Computed values

When Sc on Si's site next to Sc on Si's site in 4H-SiC in P63mc (4H polytype, charge -1, spin 1/2, on the quasi-cubic site of Si and the quasi-cubic site of Si, about C1 symmetry, nucleus: C with 4 Si at 1.89 to 1.92 Å, 3.04 Å from the atom with the most spin) is calculated with HSE06, the smallest-magnitude principal component of the carbon-13 HFC tensor is 2.03 MHz, the intermediate-magnitude principal value of the ¹³C hyperfine tensor is 2.48 MHz, the largest-magnitude principal value of the ¹³C hyperfine tensor is 15.1 MHz and the core-polarization contribution to the ¹³C isotropic hyperfine coupling constant is -4.59 MHz.